Simulation summary

## PO₃(OH)²⁻ (aq), tetrahedral, spin multiplicity 1
B3LYP-D4/C-PCM with no outer waters results
P–O(oxido) bond length: 1.526 angstrom
d(P–OH): 1.671 angstrom